Computed values

Q: What does an optimally tuned hybrid (PBE-based) give for ScTaO4 (space group I-4m2)?
A: The tuned fraction of short-range exact exchange is 25.4 % and the mean-square spread of the Wannier orbital chosen for optimal tuning is 1.09 Å².

Q: What does r²SCAN give for Ca1 Ge1 Ir1 O6 (space group P312, no. 149) (remark: the magnetic order is undecided)?
A: The net magnetization is 0.00 μB/atom.

Task: estimate the r²SCAN result for Rb2Au2Ga (space group Cmcm).
Answer: net magnetization 0.00 μB/atom

Task: estimate the r²SCAN result for LiLaSiO4 (space group Cc).
Answer: D_calc 4.54 g/cm³ and cohesive energy E_c 6.31 eV per atom

Q: What does r²SCAN+rVV10 give for Cd2 Mn3 S5 (space group R3m, no. 160)?
A: The computed minimum direct band gap is 1.97 eV.

Task: estimate the PBE result for Cu2 Nd1 O4 (space group C2/c, no. 15) (remark: 4f levels left out).
Answer: computed band gap E_g 0.00 eV

Task: estimate the PBE result for Gd1 I1 O1 (space group Pmmn, no. 59).
Answer: net magnetization 0.00 μB/atom

Q: What does r²SCAN give for Tl3VO4 (thallium(I) orthovanadate) (space group I-42m, no. 121)?
A: The D_calc is 7.73 g/cm³, the energy relative to competing phases is 71 meV/atom and the cohesive energy E_c is 4.39 eV per atom.

Q: What does r²SCAN give for orthorhombic terbium manganite (remark: 4f moments left out)?
A: The net magnetization is 0.00 μB/atom.

Task: estimate the r²SCAN+rVV10 result for Na1 P1 Pd1 S4 (space group I4/mcm, no. 140).
Answer: formation enthalpy -0.66 eV per atom

Task: estimate the r²SCAN+rVV10 result for Cr1 I1 Mn1 Te2 (space group Pnma, no. 62).
Answer: largest atom-resolved magnetic moment 4.40 Bohr magnetons, magnetization 0.00 T and FM stabilisation energy against the most favourable competing order -7 meV per magnetic atom

Task: estimate the PBE0 result for Be1 O3 Si1 (space group Aem2, no. 39).
Answer: formation enthalpy -2.89 eV per atom